wurtzite GaN alloyed with Zn and Nb at 8.33% and 4.17% of the cation sites, respectively, stress-free, Ga42Zn4Nb2N48 SQS supercell, one configuration, monodomain
functional: LDA
remark: not checked against measurements
piezoelectric stress coefficient e33: 0.91 C/m²
piezoelectric stress coefficient e31: -0.45 C/m²
piezoelectric stress coefficient e15: -0.30 C/m²
piezoelectric stress constant e31,f of a clamped thin film: -0.72 C/m²

amorphous Ga-Zn-O with Ga:Zn = 1:5, O atom (bonded to 3 Zn; to 4 Zn without the defect; 4.00 Å from the defect) at an O vacancy (charge 0; the missing O was bonded to 4 Zn; nearest metals Zn at 1.5 Å, Zn at 1.6 Å, Zn at 2.3 Å, Zn at 2.4 Å and Zn at 3.6 Å)
functional: LAK on r2SCAN geometries
remark: such values missed their lab check; a learned potential made the glass; the sign means little, as η is near 1
oxygen-17 quadrupolar coupling C_Q: -2.49 MHz

Hf (#194), Cu(i) center
functional: RPBE on r2SCAN geometries
remark: not checked against measurements
dissolution energy of Cu, referenced to bulk Cu: 2.12 eV

gas-phase reaction [Sr(NEt2)2]2 → 2 Sr(NEt2)2
functional: PBE0-D3(BJ)
remark: not checked against measurements
enthalpy change of dissociation at 298 K: 225.7 kJ mol⁻¹
ΔrS(298 K, 1 bar): 257 J/(mol K)

isolated neutral Pd–Ag atom pair, lowest-energy state found, with respect to the isolated atoms
functional: scalar-relativistic MP2
remark: not checked against measurements
potential energy of interaction with the atoms 1.8 Å apart: 5.885 eV
potential energy of interaction with the atoms 2 Å apart: 1.670 eV

amorphous InGaZnO4 (cooled at 3 K/ps), O atom (bonded to 1 In, 1 Ga and 1 Zn; 3.93 Å from the defect) at an O vacancy (charge 0; the missing O was bonded to 2 In and 1 Zn; nearest metals In at 1.8 Å, In at 1.9 Å, Zn at 2.0 Å, Ga at 3.0 Å and Zn at 3.4 Å)
functional: LAK on r2SCAN geometries
remark: such values missed their lab check; a learned potential made the glass
oxygen-17 quadrupolar coupling C_Q: 3.97 MHz

the aqueous cleavage of the Si-O bond of Si(CH2NH2)(OH)2-OSiH3 (a cluster model of a low-k film or a silane's monolayer) by F⁻, 3 further explicit waters, etchant at 1 mol/L, an alternative to the lowest path found, associative path
functional: r2SCAN-D4/SMD//B3LYP-D4
remark: this method missed its lab check
maximum Gibbs energy rise from the reactants or any minimum to a later transition state at 25 °C: 50.3 kJ mol⁻¹

CaSi (#63), Si(i) center, most stable open-site configuration found, dumbbells excluded
functional: RPBE + dilute-defect thermodynamics with r2SCAN vibrations
remark: not checked against measurements
log10 c_eq (per lattice site) at 400 °C, stoichiometric composition: -15.1
log₁₀ of the thermal-equilibrium defect concentration per lattice site at 400 °C for an 0.2 at.% Ca excess: -21.4
log₁₀ of the thermal-equilibrium defect concentration per lattice site at 400 °C for an 0.2 at.% Si excess: -10.0

Mo(111) with adsorbed MoF6
functional: rev-vdW-DF2
remark: this method missed its lab check
adsorption energy ΔE_ads (exothermic negative): -3.25 eV
energy of formation from Mo(s), HF(g) and H2(g): -4.69 eV

W (Im-3m), interstitial C
functional: PBEsol + defect scattering theory
remark: spin-orbit coupling would change it
residual resistivity per atomic percent in the dilute limit: 7.06 μΩ cm per at.%

amorphous SiO2 with 4.1 OH per nm², methanesulfonic acid adsorbed, 1.45 nm² cell, gas at 10 Pa
functional: transition-state theory on HSE06-D3(BJ)//r2SCAN+rVV10
remark: not checked against measurements; one patch of a glass that a learned potential made; the slab has a lower form
log10 of the equilibrium fractional coverage by the intact molecule at 250 °C, ignoring reactions: -1.9

trifluoroacetylacetone (enol) adsorbed on hydroxylated monoclinic HfO2(-111), with 2.3 terminal OH and 2.3 bridging OH per nm², undissociated, 0.76 molecules/nm²
functional: r2SCAN+rVV10
remark: at best metastable, as a reacted form is lower in r2SCAN+rVV10
adsorbate charge state from Bader charge analysis (net charge, electron gain negative): -0.22 e
adsorption-induced vacuum level shift: -0.32 eV

bare Ru(0001), reaction PC4H11O3* + PC4H10O3* → P2C8H19O5* + H2O* at a full inhibitor layer of butylphosphonic acid (bound by BuPO3H2 → PC4H10O3* + ½ H2; 5.7 per nm²), 1.57 nm² cell
functional: transition-state theory on rev-vdW-DF2//r2SCAN+rVV10
remark: r2SCAN+rVV10 missed its lab check on layers' densities and losses; a lower path may exist; faster ways of decomposing weren't searched; other bonds change too; the product can fall back, so it assumes a further step that takes 1 s; the products may lie far above their lowest places
log10 of the site-normalized net reaction rate in s⁻¹ at 150 °C, with competing channels neglected: -12.3
log10 of the site-normalized net reaction rate in s⁻¹ at 250 °C, with competing channels neglected: -9.9
log10 of the site-normalized net reaction rate in s⁻¹ at 350 °C, with competing channels neglected: -8.3
log10 of the site-normalized net reaction rate in s⁻¹ at 450 °C, with competing channels neglected: -7.1

Ti–ring bond cleavage on Al-terminated Al3Ti(110) (Ti(cyclo[CCHCHCHCH])Cl3* → TiCl3* + cyclo[CCHCHCHCH]*)
functional: r2SCAN+rVV10//rev-vdW-DF2
remark: this method puts whole depositions too far uphill; may include the slab's own magnetism
reaction energy E_rxn, non-interacting separate adsorbates: 0.55 eV

free-standing (011) slab of nonpolar orthorhombic (Pbcn) ZrO2 with 12 cation layers, hkl relative to a 5.0 Å × 5.6 Å × 5.2 Å cell, unpassivated
functional: PBEsol on r2SCAN+rVV10 geometries
remark: not checked against measurements
E(parent bulk) − E(monoclinic P21/c bulk): 159.5 meV per cation

CF3CCHC(CF3)O(ads) → CF3CCHC(CF2)O(ads) + F(ads) on Al-terminated θ-phase CuAl2(001)
functional: rev-vdW-DF2
breaking C-F bond distance at the TS: 1.59 angstrom
transition-state imaginary-mode wavenumber with immobile slab atoms, sign dropped: 432 cm⁻¹
Q_ads^TS (Bader, net): -2.73 e
zero-point energy correction to the forward activation energy: -0.06 eV